DFT results

Within DFT (PBEsol), Si-site Sn (SnSi) (site 4 of 4) in Mo<sub>2</sub>Si<sub>3</sub>Ti<sub>3</sub> [No. 38] (Sn doping level: 16.7%) is found to have a density of states within about 0.4 eV of the Fermi level of 0.737 states/eV per atom.
Within rVV10, a neutral Zr-on-Sb antisite (ZrSb) in Pd<sub>9</sub>Sb<sub>2</sub>Zr [No. 123] (calculated in a cell of 24 atoms) is found to have a density of states within about 0.4 eV of the Fermi level of 0.394 states/eV per atom.
Bi-site P (PBi) (site 2 of 2) in BaBiO<sub>3</sub> [No. 2] (sublattice concentration 1/6) was studied in DFT-LDA, where its density of states within about 0.4 eV of the Fermi level equals 0.104 states/eV per atom.
Within DFT (PBEsol), Y2RhGa6 [P-3] is found to have a density of states within about 0.4 eV of the Fermi level of 0.546 states/eV per atom.
Within r2SCAN meta-GGA, a neutral missing Mn atom (VMn) in MnPd<sub>3</sub> [No. 194] (calculated in a cell of 24 atoms) is found to have a density of states within about 0.4 eV of the Fermi level of 0.775 states/eV per atom, a spin polarisation near the Fermi level of -26.28 %, a net spin moment of the cell of 26.53 μB and a largest spin moment on one atom of 4.295 μB.
Si-site Pt (PtSi) in Mn5Si3-type Si<sub>3</sub>Y<sub>5</sub> (sublattice concentration 1/12) was studied in DFT (PBEsol), where its density of states within about 0.4 eV of the Fermi level equals 0.746 states/eV per atom.
Within HSE06 hybrid DFT, a neutral missing Y atom (VY) in ScSe<sub>2</sub>Y [No. 160] (calculated in a cell of 28 atoms) is found to have a density of states within about 0.4 eV of the Fermi level of 0.308 states/eV per atom.
Within HISS, Mg-site Ag (AgMg) in CMgTi<sub>3</sub> [No. 221] (sublattice concentration 1/7) is found to have a density of states within about 0.4 eV of the Fermi level of 0.390 states/eV per atom.
Y substituting for Ca in Sr2CaAu [Cmcm] (1 in 6) was studied in DFT (PBEsol), where its density of states within about 0.4 eV of the Fermi level equals 1.052 states/eV per atom.
Within EV93, Al<sub>3</sub>Co<sub>3</sub>Ga [No. 166] is found to have a density of states within about 0.4 eV of the Fermi level of 0.494 states/eV per atom, a spin polarisation near the Fermi level of 16.03 % and a largest spin moment on one atom of 0.285 μB.
A neutral missing Nb atom (VNb) in Nb<sub>3</sub>Pd [No. 223] (calculated in a cell of 32 atoms) was studied in HSE06 hybrid DFT, where its density of states within about 0.4 eV of the Fermi level equals 0.701 states/eV per atom.
Within r2SCAN+SOC, Mo-site Hf (HfMo) in MoRuTaTi [No. 216] (sublattice concentration 1/8) is found to have a density of states within about 0.4 eV of the Fermi level of 0.634 states/eV per atom.
AgS2 [Pa-3] was studied in r2SCAN meta-GGA, where its density of states within about 0.4 eV of the Fermi level equals 0.437 states/eV per atom.
TaW<sub>3</sub> [No. 123] was studied in HSE06 hybrid DFT, where its density of states within about 0.4 eV of the Fermi level equals 0.329 states/eV per atom.
A neutral Cu-on-Au antisite (CuAu) in AuCu<sub>3</sub>Zn<sub>4</sub> [No. 123] (calculated in a cell of 32 atoms) was studied in v2-sregTM, where its density of states within about 0.4 eV of the Fermi level equals 0.259 states/eV per atom.
Vanadium-site Au (Au<sub>V</sub>) in MgO<sub>4</sub>V<sub>2</sub> [No. 141] (sublattice concentration 1/8) was studied in DFT-LDA, where its density of states within about 0.4 eV of the Fermi level equals 0.694 states/eV per atom, its spin polarisation near the Fermi level equals -0.07 %, its net spin moment of the cell equals 0.903 μB and its largest spin moment on one atom equals 1.436 μB.